Simulation summary

Sr6SnGeO2 [Fm-3m] by DFT-HSE06 (remark: doubtful: the cell and its end members may not have kept one structure) → energy of mixing from Sr3SnO and Sr3GeO in the Pm-3m structure 3.528 meV/atom